MoAu4 (space group C2/m) (on the lattice of CrAu4) was studied in PBEsol, where its net spin moment equals 0.00 μ_B/atom.